Computed values

compound; space group; case; theory; remark; result
BAl3P2As2; Cmm2, No. 35; -; HSE12s; -; theoretical smallest direct gap 1.513 eV
Fe3Co3Cu4; P3m1; -; r²SCAN; -; magnetic moment 1.35 μB/atom
PbGe3; P-4m2, No. 115; -; WC; -; N(E) within ~0.2 eV of EF 0.118 states/eV per atom
MgZnMo2O8; P2; +0.75% shear strain between [010] and [001]; mBJ; doubtful: the differences between the cells may be largely numerical noise or rounding; electron band mass 1.92 m₀
TaBiBa2O6; R-3, No. 148; at 6 GPa; GGA-PBEsol; -; volume per atom 15.0 Å³/atom
RhPd3La4; P-1, No. 2; P1 order with 25% unlike pairs; HSE; -; N(E) within ~0.4 eV of EF 0.592 states/eV per atom
AlKTe2; P42/m, No. 84; +3% biaxial strain in the (001) plane, other dimensions held; mBJ; -; electron band mass 1.27 m₀
Be2CdS3; Cc, No. 9; -; r²SCAN; -; theoretical energy band gap 3.47 eV